compound	system	method	remark	result
amorphous mixed oxide of indium, gallium and zinc in the atomic proportions 1:3:6	Zn atom (bonded to 4 O; 3.68 Å from the defect) at interstitial H (charge +1; as a hydroxyl; nearest metals Zn at 2.4 Å, Ga at 2.5 Å, Zn at 2.6 Å, Zn at 2.8 Å and Zn at 2.9 Å)	HSE06 on r²SCAN geometries	such values missed their lab check; a learned potential made the glass; the sign means little, as η is near 1	C_Q (e²qQ/h) of ⁶⁷Zn 24.8 MHz
amorphous Ga-Zn-O with Ga:Zn = 1:5	Zn atom (bonded to 3 O; to 4 O without the defect; 2.26 Å from the defect) at an O vacancy (charge +2; the missing O was bonded to 4 Zn; nearest metals Zn at 2.3 Å, Zn at 2.7 Å, Zn at 2.8 Å, Zn at 3.4 Å and Zn at 3.7 Å)	r2SCAN	such values missed their lab check; a learned potential made the glass	C_Q (e²qQ/h) of ⁶⁷Zn 56.2 MHz; quadrupole asymmetry parameter η 0.07
low-density amorphous InGaZnO<sub>4</sub> (5.24 g/cm³)	Zn atom (bonded to 4 O; 3.18 Å from the defect) at interstitial H (charge -1; as a hydroxyl; nearest metals Zn at 2.5 Å, In at 2.7 Å, Zn at 2.7 Å, Ga at 3.0 Å and Zn at 3.2 Å)	r2SCAN	such values missed their lab check; a learned potential made the glass; metals trap two of the electrons, and in HSE06 such forms are almost never as stable as charge +1; includes a lasting rearrangement of the glass	C_Q (e²qQ/h) of ⁶⁷Zn 18.2 MHz; quadrupole asymmetry parameter η 0.31
amorphous mixed oxide of indium, gallium and zinc in the atomic proportions 1:1:2	Zn atom (bonded to 4 O; 3.77 Å from the defect) at an O vacancy (charge +2; the missing O was bonded to 1 Ga and 2 Zn; nearest metals Zn at 1.9 Å, Zn at 2.1 Å, Ga at 2.6 Å, Ga at 3.1 Å and Zn at 3.2 Å)	r2SCAN	such values missed their lab check; a learned potential made the glass	C_Q (e²qQ/h) of ⁶⁷Zn 27.6 MHz; quadrupole asymmetry parameter η 0.46
amorphous Ga-Zn oxide (Ga:Zn = 1:2)	Zn atom (with a share of the trapped electrons; neighbours O at 1.95, 1.99 and 2.17 Å; nearest metal Zn at 2.49 Å; 1.84 Å from the defect) at an O vacancy (charge 0; the missing O was bonded to 4 Zn; nearest metals Zn at 1.5 Å, Zn at 1.5 Å, Zn at 1.8 Å, Ga at 2.9 Å and Zn at 3.0 Å)	LAK on r²SCAN geometries	such values missed their lab check; a learned potential made the glass	C_Q (e²qQ/h) of ⁶⁷Zn 22.7 MHz; quadrupole asymmetry parameter η 0.18
amorphous mixed oxide of indium, gallium and zinc in the atomic proportions 2:1:1	Zn atom (bonded to 4 O; 2.56 Å from the defect) at interstitial H (charge +1; as a hydroxyl; nearest metals Zn at 2.6 Å, In at 2.6 Å, In at 2.6 Å, Zn at 3.0 Å and Ga at 3.0 Å)	r2SCAN	such values missed their lab check; a learned potential made the glass; the sign means little, as η is near 1	C_Q (e²qQ/h) of ⁶⁷Zn 30.2 MHz; quadrupole asymmetry parameter η 0.92
amorphous In-Ga-Zn oxide (In:Ga:Zn = 2:2:1)	Zn atom (bonded to 4 O at 1.93 to 2.11 Å), defect-free, quenched sample 6	LAK on r²SCAN geometries	such values missed their lab check; a learned potential made the glass	C_Q (e²qQ/h) of ⁶⁷Zn 25.7 MHz
amorphous mixed oxide of indium, gallium and zinc in the atomic proportions 2:1:3	Zn atom (bonded to 4 O and 1 H; to 4 O without the defect; 1.99 Å from the defect) at interstitial H (charge -1; as H on metal; nearest metals Ga at 1.7 Å, Zn at 2.0 Å, Zn at 2.4 Å, Zn at 2.8 Å and Zn at 3.2 Å)	r2SCAN	such values missed their lab check; a learned potential made the glass; usually not the lowest form at this charge	C_Q (e²qQ/h) of ⁶⁷Zn 18.8 MHz; quadrupole asymmetry parameter η 0.54
amorphous mixed oxide of indium, gallium and zinc in the atomic proportions 2:3:1	Zn atom (bonded to 4 O; 3.99 Å from the defect) at interstitial H (charge +1; as a hydroxyl; nearest metals In at 2.7 Å, In at 2.8 Å, In at 2.9 Å, In at 2.9 Å and In at 3.0 Å)	LAK on r²SCAN geometries	such values missed their lab check; a learned potential made the glass	C_Q (e²qQ/h) of ⁶⁷Zn 29.7 MHz
amorphous In-Zn-O with In:Zn = 1:1	Zn atom (bonded to 4 O; 2.90 Å from the defect) at an O vacancy (charge +2; the missing O was bonded to 3 In; nearest metals In at 1.9 Å, In at 2.1 Å, In at 2.6 Å, Zn at 2.9 Å and Zn at 3.3 Å)	LAK on r²SCAN geometries	such values missed their lab check; a learned potential made the glass	C_Q (e²qQ/h) of ⁶⁷Zn 22.5 MHz
amorphous In-Zn oxide (In:Zn = 1:5)	Zn atom (bonded to 4 O; to 5 O without the defect; 3.23 Å from the defect) at interstitial H (charge -1; as a hydroxyl; nearest metals Zn at 2.4 Å, Zn at 2.5 Å, Zn at 2.5 Å, Zn at 2.5 Å and Zn at 2.6 Å)	HSE06 on r²SCAN geometries	such values missed their lab check; a learned potential made the glass; it may ionize in a larger cell; metals trap two of the electrons, and in HSE06 such forms are almost never as stable as charge +1	C_Q (e²qQ/h) of ⁶⁷Zn 33.0 MHz
amorphous In-Ga-Zn oxide (In:Ga:Zn = 5:1:6)	Zn atom (bonded to 4 O; to 5 O without the defect; 2.57 Å from the defect) at an O vacancy (charge +2; the missing O was bonded to 2 In and 2 Zn; nearest metals Zn at 1.9 Å, In at 2.2 Å, In at 2.3 Å, Zn at 2.6 Å and Ga at 3.2 Å)	r2SCAN	such values missed their lab check; a learned potential made the glass	C_Q (e²qQ/h) of ⁶⁷Zn 24.9 MHz; quadrupole asymmetry parameter η 0.88
amorphous mixed oxide of indium, gallium and zinc in the atomic proportions 4:2:3	Zn atom (bonded to 5 O; 3.33 Å from the defect) at interstitial H (charge -1; as H on metal; nearest metals Ga at 1.6 Å, Zn at 2.0 Å, In at 2.7 Å, Zn at 3.0 Å and Zn at 3.3 Å)	HSE06 on r²SCAN geometries	such values missed their lab check; a learned potential made the glass; usually not the lowest form at this charge	C_Q (e²qQ/h) of ⁶⁷Zn -23.1 MHz
amorphous mixed oxide of indium, gallium and zinc in the atomic proportions 2:1:2	Zn atom (bonded to 5 O; 2.37 Å from the defect) at interstitial H (charge +1; as a hydroxyl; nearest metals Ga at 2.3 Å, Zn at 2.4 Å, Ga at 2.5 Å, Ga at 2.9 Å and In at 3.3 Å)	HSE06 on r²SCAN geometries	such values missed their lab check; a learned potential made the glass; includes a lasting rearrangement of the glass	C_Q (e²qQ/h) of ⁶⁷Zn -11.0 MHz
amorphous mixed oxide of indium, gallium and zinc in the atomic proportions 3:1:2	Zn atom (bonded to 6 O at 2.07 to 2.43 Å), non-defective cell, melt-quench realization 6	r2SCAN	such values missed their lab check; a learned potential made the glass	C_Q (e²qQ/h) of ⁶⁷Zn 15.8 MHz; quadrupole asymmetry parameter η 0.35
amorphous In-Zn-O with In:Zn = 1:3	Zn atom (bonded to 4 O; 3.10 Å from the defect) at an O vacancy (charge 0; the missing O was bonded to 3 In and 1 Zn; nearest metals In at 2.0 Å, In at 2.0 Å, In at 2.7 Å, Zn at 2.7 Å and Zn at 2.9 Å)	HSE06 on r²SCAN geometries	such values missed their lab check; a learned potential made the glass; it may ionize in a larger cell	C_Q (e²qQ/h) of ⁶⁷Zn -16.4 MHz